Computed values

| Formula | Symmetry | Case | Functional | Result |
|---|---|---|---|---|
| Ho2Rh6B | #225 | - | isotropic Eliashberg theory in r2SCAN | isotropic Eliashberg Tc (r2SCAN, SOC-corrected where applicable) 0.0 K |
| K2Pb2Ge2O7 | #147 | - | HSE06 | calculated minimum direct energy gap 4.38 eV |
| Pb2Te3 | #15 | (100) facet | r2SCAN+rVV10 | surface energy 0.40 J/m² |
| TaPt2 | #71 | - | r2SCAN | ΔHf -0.80 eV atom⁻¹ |